First-principles data

Formula & Space group & Theory & Result \\
\hline
MgHg4Se3Te2 & R3m & GGA-PBEsol & volume 30.7 Å³ per atom \\
ZrAgZnC$_{2}$ & I-4m2, No. 119 & r²SCAN & density of states within about 0.2 eV of the Fermi level 0.406 states/eV per atom; elastic constant C11 136.1 GPa; elastic constant C12 108.4 GPa; elastic constant C13 59.44 GPa; elastic constant C33 158.6 GPa; elastic constant C44 -1.40 GPa \\
InGa3Al2P2As4 & P1 & r²SCAN & energy relative to the P1 order with 50% unlike pairs 1.566 meV/atom \\
In2PSb & P3m1 & vdW-DF-C09 & density of states within about 0.2 eV of the Fermi level 0.057 states/eV per atom \\